At the DFT-r2SCAN level, monoclinic YScAlInN$_4$ in P2/m (remark: doubtful) shows an electron band mass of 0.51 m_e. According to EV93, CsLiCuAgBr4 in C2 has an electron band mass of 0.58 m_e.